Calculated properties

PBEsol gives Ca3AsBrCl2 in P4/mmm (on the lattice of Ca3PBrCl2) a shear modulus (VRH average) of 27.91 GPa, a modulus of elasticity (Hill average) of 69.64 GPa, a single-crystal elastic constant C11 of 107.7 GPa, a single-crystal elastic constant C12 of 12.61 GPa and a single-crystal elastic constant C13 of 14.41 GPa.